1. dehydrated a-SiO₂ (1.4 free OH nm⁻², strained and exposed Si), reaction [C6H5N]H* + MoO2Cl2 → [C6H5N]MoO2Cl* + HCl at a full inhibitor layer of aniline (bound by aniline → C6H6N* + H*; 1.4 per nm²), less one molecule per cell,, simulation cell cross-section 1.45 nm²: optB88-vdW//r2SCAN+rVV10 (remark: not checked against measurements; one patch of a glass that a learned potential made; the slab has a lower form) transition-state energy (relative to the separated reactants) 0.52 eV, activation barrier (from the adsorbed state) 1.43 eV, reaction energy (from the separated reactants to the adsorbed products) -0.10 eV, reaction energy (from the separated reactants to the separated products) 0.37 eV